Computed values

## erbium manganese germanide ErMnGe [Pnma, #62]
r2SCAN results
reflectance dip wavelength: 610 nm
reflectance at the local minimum of the reflection spectrum: 42 %

## Pt2ZrGa intermetallic [P6_3/mmc, #194]
r2SCAN results
reflectance dip wavelength: 600 nm
reflectance at the local minimum of the reflection spectrum: 36 %

## yttrium magnesium platinum germanide YMgPt2Ge2 [P-3m1, #164]
r2SCAN results
reflectance dip wavelength: 490 nm
reflectance at the local minimum of the reflection spectrum: 35 %

## strontium palladium tin antimonide SrPd2SnSb [P4/nmm, #129]
r2SCAN results
reflectance dip wavelength: 440 nm
reflectance at the local minimum of the reflection spectrum: 20 %